Calculated properties

Calculations on a Ca_Ag center in SrAg2ZrTe4 in Cmm2 (1/8 substitution) with PBE yield a substitution energy of -2.23 eV.